| Crystal | Symmetry | System | Theory | Remark | Result |
|---|---|---|---|---|---|
| Hf1 S1 Sn1 Te3 | Pm | sheet, 1 layer | PBE+D3(BJ) | - | mean distance to the nearest neighbour 2.752 Å; height between the outermost atoms 3.577 Å; lattice constant a 3.824 Å; lattice constant b 7.055 Å |
| ω-zirconium | - | (0001) face, 14.5-Å-thick slab | GGA-PBEsol | - | mean distance to the nearest neighbour 2.946 Å; distance between the film's outermost nuclei 12.06 Å; shortest distance between two atoms 2.868 Å |
| orthorhombic cobalt copper silicide (CoCuSi$_2$) | #31 | (1 0 0) face, 5.1-Å-thick slab | GGA-PBEsol | - | mean distance to the nearest neighbour 2.237 Å; distance between the film's outermost nuclei 3.451 Å; shortest distance between two atoms 2.187 Å |
| tetragonal tin copper sulfide (SnCuS$_2$) | #99 | two-dimensional structure, 1-layer-thick film | rev-vdW-DF2 | - | mean distance to the nearest neighbour 2.407 Å; height between the outermost atoms 1.852 Å; lattice constant a 4.549 Å |
| monoclinic Fe$_2$GeSi | #4 | (1 0 0) face, 4.6-Å-thick slab | GGA-PBE | - | mean distance to the nearest neighbour 2.337 Å; distance between the film's outermost nuclei 3.298 Å; shortest distance between two atoms 2.280 Å |
| monoclinic intermetallic Co$_6$Pd | #12 | (1 0 0) face, 11.8-Å-thick slab | GGA-PBEsol | - | mean distance to the nearest neighbour 2.378 Å; distance between the film's outermost nuclei 11.09 Å; shortest distance between two atoms 2.258 Å |
| rhombohedral GeBi$_2$Te$_4$ | #160 | two-dimensional structure, 2L | rVV10 | - | mean distance to the nearest neighbour 3.069 Å; height between the outermost atoms 25.67 Å; mean spacing of the layers 14.24 Å |
| chromium platinum selenide (CrPt$_3$Se$_8$) | - | two-dimensional structure | GGA-PBE | not the ground state | mean distance to the nearest neighbour 2.522 Å; height between the outermost atoms 2.781 Å; lattice constant a 7.340 Å; mean distance from Cr to its 6 nearest neighbours 2.531 Å; mean distance from Pt to its 6 nearest neighbours 2.527 Å |
| orthorhombic ZrGeTe$_4$ | #36 | two-dimensional structure, 1-layer-thick film | PBE+D3(BJ) | - | mean distance to the nearest neighbour 2.741 Å; height between the outermost atoms 7.409 Å; lattice constant a 3.980 Å; lattice constant b 10.91 Å |
| cubic manganese iridium germanide (Mn$_2$IrGe) | #216 | (1 1 0) face, 4.1-Å-thick slab | GGA-PBEsol | - | mean distance to the nearest neighbour 2.541 Å; distance between the film's outermost nuclei 2.852 Å; shortest distance between two atoms 2.522 Å |
| trigonal TiSi$_3$C$_4$ | #156 | (11-20) face, 7.8-Å-thick slab | GGA-PBEsol | - | mean distance to the nearest neighbour 1.851 Å; distance between the film's outermost nuclei 6.691 Å; shortest distance between two atoms 1.776 Å |
| tetragonal lanthanum copper oxysulfide | #129 | (1 0 0) face, 6.0-Å-thick slab | GGA-PBE | - | mean distance to the nearest neighbour 2.271 Å; distance between the film's outermost nuclei 4.387 Å; shortest distance between two atoms 2.226 Å |
| θ-aluminium oxide | #12 | (1 0 0) face, 17.4-Å-thick slab | GGA-PBE | - | mean distance to the nearest neighbour 1.801 Å; distance between the film's outermost nuclei 15.50 Å; shortest distance between two atoms 1.761 Å |
| trigonal tantalum niobium silicide (TaNbSi) | #156 | (11-20) face, 6.7-Å-thick slab | GGA-PBE | - | mean distance to the nearest neighbour 2.510 Å; distance between the film's outermost nuclei 4.474 Å; shortest distance between two atoms 2.450 Å |
| orthorhombic BC$_2$N | #17 | (1 1 0) face, 12.8-Å-thick slab | GGA-PBEsol | - | mean distance to the nearest neighbour 1.504 Å; distance between the film's outermost nuclei 11.46 Å; shortest distance between two atoms 1.395 Å |
| orthorhombic Ge$_2$SSe | #26 | two-dimensional structure, 2L | rev-vdW-DF2 | - | mean distance to the nearest neighbour 2.480 Å; height between the outermost atoms 7.998 Å; mean spacing of the layers 5.370 Å |
| trigonal cobalt zinc silicide (Co$_3$ZnSi$_5$) | #156 | (11-20) face, 3.8-Å-thick slab | GGA-PBE | - | mean distance to the nearest neighbour 2.282 Å; distance between the film's outermost nuclei 2.097 Å; shortest distance between two atoms 2.221 Å |
| coloradoite (mercury(II) telluride) | - | (1 1 0) face, 7.1-Å-thick slab | GGA-PBE | - | mean distance to the nearest neighbour 2.825 Å; distance between the film's outermost nuclei 5.059 Å; shortest distance between two atoms 2.813 Å |
| monoclinic intermetallic VMoNi$_4$ | #12 | (1 1 0) face, 9.8-Å-thick slab | GGA-PBE | - | mean distance to the nearest neighbour 2.461 Å; distance between the film's outermost nuclei 8.728 Å; shortest distance between two atoms 2.393 Å |
| rhombohedral BeSiCTe | #160 | two-dimensional structure, 3L | PBE+D3(BJ) | - | mean distance to the nearest neighbour 2.020 Å; height between the outermost atoms 16.02 Å; mean spacing of the layers 6.269 Å |
| monoclinic Sb$_2$SeTe$_2$ | #6 | two-dimensional structure, 2L | PBE+D3(BJ) | - | mean distance to the nearest neighbour 2.938 Å; height between the outermost atoms 17.16 Å; mean spacing of the layers 9.861 Å |
| alpha-germanium(II) selenide | #62 | two-dimensional structure, 2L | rev-vdW-DF2 | - | mean distance to the nearest neighbour 2.555 Å; height between the outermost atoms 8.127 Å; mean spacing of the layers 5.547 Å |
| orthorhombic intermetallic TiCuAl$_2$ | #44 | (1 0 0) face, 8.2-Å-thick slab | GGA-PBE | - | mean distance to the nearest neighbour 2.570 Å; distance between the film's outermost nuclei 7.164 Å; shortest distance between two atoms 2.525 Å |
| Ni3Si | Pm-3m | (111) surface, 4.0 Å film | GGA-PBEsol | - | mean distance to the nearest neighbour 2.391 Å; distance between the film's outermost nuclei 1.959 Å; shortest distance between two atoms 2.391 Å |
| orthorhombic magnesium hafnium oxide (MgHf$_2$O$_5$) | #63 | (0 0 1) face, 10.5-Å-thick slab | GGA-PBE | - | mean distance to the nearest neighbour 1.967 Å; distance between the film's outermost nuclei 9.425 Å; shortest distance between two atoms 1.843 Å |
| CsCl-type ruthenium monosilicide | - | (1 1 0) face, 8.3-Å-thick slab | GGA-PBE | - | mean distance to the nearest neighbour 2.491 Å; distance between the film's outermost nuclei 6.250 Å; shortest distance between two atoms 2.442 Å |
| monoclinic PbGeSi$_6$C$_6$Sn$_2$ | #6 | two-dimensional structure, 2L | rVV10 | - | mean distance to the nearest neighbour 2.027 Å; height between the outermost atoms 26.07 Å; mean spacing of the layers 14.69 Å |
| δ′-niobium(III) nitride | #194 | (10-10) face, 7.6-Å-thick slab | DFT-LDA | - | mean distance to the nearest neighbour 2.125 Å; distance between the film's outermost nuclei 6.374 Å; shortest distance between two atoms 2.099 Å |
| GaVC2 | P3m1 | (11-20) surface, 5.1 Å film | GGA-PBEsol | - | mean distance to the nearest neighbour 1.857 Å; distance between the film's outermost nuclei 3.943 Å; shortest distance between two atoms 1.528 Å |
| PbCl2-type calcium difluoride | - | (0 1 0) face, 8.9-Å-thick slab | GGA-PBEsol | - | mean distance to the nearest neighbour 2.241 Å; distance between the film's outermost nuclei 7.946 Å; shortest distance between two atoms 2.193 Å |
| Janus PtSSe | #156 | two-dimensional structure, 3L | PBE+D3(BJ) | - | mean distance to the nearest neighbour 2.448 Å; height between the outermost atoms 12.14 Å; mean spacing of the layers 4.800 Å |
| rhombohedral CdPbSSe | #160 | (11-20) face, 8.1-Å-thick slab | GGA-PBEsol | - | mean distance to the nearest neighbour 2.602 Å; distance between the film's outermost nuclei 6.930 Å; shortest distance between two atoms 2.520 Å |